Simulation summary

Q: What does r2SCAN+D3(BJ)-ATM give for ZnHf4InC2 [P-6m2, #187] (cell parameters taken from MgHf4InC2)?
A: The density of states N(E) averaged over approximately EF ± 0.2 eV is 0.408 states/eV per atom.

Task: estimate the r2SCAN+D3(BJ) result for Ta5Pt [C2/m, #12] (biaxially strained by +1.5% in the (100) plane).
Answer: density of states N(E) averaged over approximately EF ± 0.2 eV 0.626 states/eV per atom, E_strain 7.226 meV per atom and average in-plane stress (σxx + σyy)/2 (tensile > 0) 4.418 GPa

Q: What does r2SCAN give for SrLaAg2P2 [P-3m1, #164]?
A: The density of states N(E) averaged over approximately EF ± 0.2 eV is 0.342 states/eV per atom.

Q: What does LDA give for WPd2Ag [P4/mmm, #123] (ε_biax = +1.5% in the (001) plane, all other strains zero)?
A: The density of states N(E) averaged over approximately EF ± 0.2 eV is 0.475 states/eV per atom and the Fermi velocity averaged over the Fermi surface is 5.459 10⁵ m/s.

Task: estimate the PBEsol result for Nb2W3Ta4 [P-3m1, #164].
Answer: density of states N(E) averaged over approximately EF ± 0.2 eV 0.922 states/eV per atom

Task: estimate the r2SCAN+D3(BJ) result for TaSe2 [R-3m, #166] (biaxially strained by +3% in the (0001) plane).
Answer: density of states N(E) averaged over approximately EF ± 0.2 eV 0.628 states/eV per atom, Fermi velocity averaged over the Fermi surface 4.487 10⁵ m/s, E_strain 19.23 meV per atom and average in-plane stress (σxx + σyy)/2 (tensile > 0) 4.332 GPa

Q: What does HSEsol give for MnNbAl [P63/mmc, #194] (remark: doubtful)?
A: The density of states N(E) averaged over approximately EF ± 0.2 eV is 0.485 states/eV per atom.

Task: estimate the r2SCAN result for Ti3Mo2 [R-3m, #166] (biaxially strained by -1% in the (0001) plane).
Answer: density of states N(E) averaged over approximately EF ± 0.2 eV 1.181 states/eV per atom, E_strain 3.094 meV per atom and average in-plane stress (σxx + σyy)/2 (tensile > 0) -2.990 GPa

Q: What does PBEsol give for TbRu2B2 [I4/mmm, #139]?
A: The density of states N(E) averaged over approximately EF ± 0.2 eV is 1.657 states/eV per atom, the spin polarization ratio near the Fermi energy is -65.62 %, the Voigt–Reuss–Hill shear modulus is 61.53 GPa, the VRH Young's modulus is 145.6 GPa, the elastic stiffness coefficient c11 is 180.4 GPa and the elastic stiffness coefficient c12 is 14.07 GPa.

Task: estimate the LDA result for SnTe2 [P-3m1, #164].
Answer: density of states N(E) averaged over approximately EF ± 0.2 eV 0.536 states/eV per atom

Q: What does r2SCAN+SOC give for SrCuPtSn2 [I-4m2] (on the lattice of SrCuPtGe2)?
A: The density of states N(E) averaged over approximately EF ± 0.2 eV is 0.412 states/eV per atom.

Q: What does r2SCAN+rVV10 give for In4GeS3 [I4/mmm, #139]?
A: The density of states N(E) averaged over approximately EF ± 0.2 eV is 0.250 states/eV per atom.

Task: estimate the PBEsol result for RhAu2Zn3 [P4/mmm, #123] (cell parameters taken from RhNi2Zn3).
Answer: density of states N(E) averaged over approximately EF ± 0.2 eV 0.288 states/eV per atom, intraband plasma frequency ωp (isotropic average) 7.203 eV, ab-plane unscreened plasma frequency 7.507 eV, Drude plasma frequency for light polarized along c 6.553 eV, ⟨ρλ⟩ (orientational average) 9.093 10⁻¹⁶ Ω m² and ρλ figure of merit for basal-plane transport 8.669 10⁻¹⁶ Ω m²

Q: What does HSEsol+SOC give for Sr2Ag3In [Cm]?
A: The density of states N(E) averaged over approximately EF ± 0.2 eV is 0.474 states/eV per atom.

Q: What does HISS give for HfPd6Cd [P4/mmm, #123] (cell parameters taken from HfPd6In)?
A: The density of states N(E) averaged over approximately EF ± 0.2 eV is 0.242 states/eV per atom.

Task: estimate the HSE06 result for CoGe2 [Fm-3m].
Answer: density of states N(E) averaged over approximately EF ± 0.2 eV 0.369 states/eV per atom and Fermi velocity averaged over the Fermi surface 8.117 10⁵ m/s

Task: estimate the HSE06 result for Ca2NbO4 [I4/mmm, #139].
Answer: density of states N(E) averaged over approximately EF ± 0.2 eV 0.273 states/eV per atom, Voigt–Reuss–Hill shear modulus 52.58 GPa, VRH Young's modulus 141.1 GPa, elastic stiffness coefficient c11 275.8 GPa, elastic stiffness coefficient c12 37.89 GPa and elastic stiffness coefficient c13 116.3 GPa

Task: estimate the HSE06 result for AgCo2Al3 [P4/mmm, #123].
Answer: density of states N(E) averaged over approximately EF ± 0.2 eV 0.282 states/eV per atom, Voigt–Reuss–Hill shear modulus 82.35 GPa, VRH Young's modulus 207.5 GPa, elastic stiffness coefficient c11 313.1 GPa, elastic stiffness coefficient c12 66.83 GPa and elastic stiffness coefficient c13 102.5 GPa

Q: What does PBEsol+SOC give for MnNi3Ga2 [P-3m1, #164] (biaxially strained by -1.5% in the (0001) plane)?
A: The density of states N(E) averaged over approximately EF ± 0.2 eV is 0.599 states/eV per atom, the maximum atom-resolved spin moment is 3.281 Bohr magnetons and the maximum absolute m_orb over all atomic sites is 0.015 Bohr magnetons.

Task: estimate the LDA result for CV2 [P-3m1] (+1.8% shear strain between [0001] and [1-100]).
Answer: density of states N(E) averaged over approximately EF ± 0.2 eV 0.548 states/eV per atom, Fermi velocity averaged over the Fermi surface 2.254 10⁵ m/s, E_strain -0.128 meV per atom and shear stress τ -0.223 GPa

Q: What does HSE06 give for Hf4Cr [I4/m, #87] (P = 6 GPa)?
A: The density of states N(E) averaged over approximately EF ± 0.2 eV is 0.706 states/eV per atom.

Task: estimate the PBEsol result for SnSiGe2 [Pm] (+2% uniaxial strain along [010]).
Answer: density of states N(E) averaged over approximately EF ± 0.2 eV 0.050 states/eV per atom, E_strain 2.851 meV per atom and stress along the uniaxial loading direction (positive for tension) 1.852 GPa

Task: estimate the LDA result for Ta2Pb [I4/mmm].
Answer: density of states N(E) averaged over approximately EF ± 0.2 eV 0.420 states/eV per atom and Fermi velocity averaged over the Fermi surface 5.308 10⁵ m/s

Task: estimate the LDA result for Ta5Sn [Cmmm, #65].
Answer: density of states N(E) averaged over approximately EF ± 0.2 eV 0.756 states/eV per atom

Task: estimate the r2SCAN result for SrAlB2O6 [R-3, #148] (cell parameters taken from SrInB2O6).
Answer: density of states N(E) averaged over approximately EF ± 0.2 eV 0.485 states/eV per atom

Task: estimate the LDA result for CaMgZn2Al [I-4m2, #119] (ε_biax = +1.5% in the (001) plane, all other strains zero).
Answer: density of states N(E) averaged over approximately EF ± 0.2 eV 0.502 states/eV per atom

Task: estimate the optPBE-vdW result for ordered Ta0.5Nb0.5P [Pmm2, #25] (biaxially strained by +1.5% in the (010) plane).
Answer: density of states N(E) averaged over approximately EF ± 0.2 eV 0.123 states/eV per atom, E_strain 6.821 meV per atom and average in-plane stress (σxx + σyy)/2 (tensile > 0) 4.554 GPa

Task: estimate the PBEsol result for InTe-II (-1% [111] uniaxial strain).
Answer: density of states N(E) averaged over approximately EF ± 0.2 eV 0.459 states/eV per atom, Fermi velocity averaged over the Fermi surface 10.13 10⁵ m/s, E_strain 0.364 meV per atom and stress along the uniaxial loading direction (positive for tension) -0.385 GPa

Q: What does PBEsol give for Hf5Cr [P4/mmm, #123]?
A: The density of states N(E) averaged over approximately EF ± 0.2 eV is 1.409 states/eV per atom, the spin polarization ratio near the Fermi energy is -12.86 %, the Voigt–Reuss–Hill shear modulus is 43.19 GPa, the VRH Young's modulus is 115.3 GPa, the elastic stiffness coefficient c11 is 189.2 GPa and the elastic stiffness coefficient c12 is 76.96 GPa.

Q: What does LDA (VWN) give for MoHf2S6 [R-3, #148]?
A: The density of states N(E) averaged over approximately EF ± 0.2 eV is 0.557 states/eV per atom, the spin polarization ratio near the Fermi energy is 41.95 % and the maximum atom-resolved spin moment is 1.027 Bohr magnetons.

Task: estimate the PBEsol result for Cu2ZnSnSe3Te [Cm].
Answer: density of states N(E) averaged over approximately EF ± 0.2 eV 0.087 states/eV per atom, Voigt–Reuss–Hill shear modulus 24.22 GPa, VRH Young's modulus 64.35 GPa, Hill-averaged Poisson ratio 0.329, aggregate compressional wave velocity VP 4.021 km s⁻¹ and shear sound speed (polycrystalline) 2.032 km s⁻¹

Q: What does MVS give for Zr3S4Te2 [P3m1, #156] (biaxially strained by -2% in the (0001) plane)?
A: The density of states N(E) averaged over approximately EF ± 0.2 eV is 0.213 states/eV per atom.